Computed values

We ran r2SCAN on substitutional Co on the Pd site (next to 4 Pd, 3 Zn and 4 Zr) in AlZnPd$_{4}$Zr$_{2}$ (P$\bar{3}$m1) (substituted fraction x = 1/16) and found that its density of states within about 0.4 eV of the Fermi level is 0.547 states/eV per atom. When substitutional Sc on the Ti site in MoTiHfSi$_{6}$ (P2) (substituted fraction x = 1/4) is calculated with r2SCAN, the density of states within about 0.4 eV of the Fermi level is 0.277 states/eV per atom.